Computed values

1. HCOOH(a) → HCOO(a) + H(a) on Ir(111) precovered with 1.9 hexafluoroacetylacetonato ligands/nm², 1.61 nm² cell, hfac: hexafluoroacetylacetonate: rev-vdW-DF2 (remark: this method missed its lab check on clean surfaces' barriers; the clean surface's cell may differ in width) transition-state energy relative to that on the clean surface, both referenced to the gas phase 0.08 eV
2. surface reaction *HF → *F + *H on the Rh(111) surface already carrying 11.9 fluorine atoms per nm², slab area 1.01 × 10⁻¹⁴ cm² per cell: r²SCAN+rVV10//rev-vdW-DF2 (remark: the same calculation in rev-vdW-DF2 missed its lab check on clean surfaces' barriers; the barrier may be too high, as the path starts above the reactants' lowest state; a lower path, on which other bonds change too, may exist; only an estimate, as no saddle converged; the slab's lower magnetic state isn't used; it binds differently on the clean surface) transition-state energy relative to that on the clean surface, both referenced to the gas phase 1.38 eV
3. reaction Si3H8* → SiH3SiH2SiH2* + H* on Si-terminated MnP-type RhSi(011) (axes b < a < c) precovered with 4.4 CH2CHCH2 per nm², slab area 1.58 × 10⁻¹⁴ cm² per cell: rev-vdW-DF2 (remark: this method missed its lab check on clean surfaces' barriers; the layer rearranges into a higher form than its reference, and a lower one may exist; the clean surface was searched harder than the layer; it binds differently on the clean surface) transition-state energy relative to that on the clean surface, both referenced to the gas phase 2.20 eV
4. H2O* + Cl* → HCl* + OH* on Mo(321) predosed to 7.2 Cl per nm², slab area 1.11 × 10⁻¹⁴ cm² per cell: rev-vdW-DF2 (remark: this method missed its lab check on clean surfaces' barriers; it binds differently on the clean surface) transition-state energy relative to that on the clean surface, both referenced to the gas phase 0.70 eV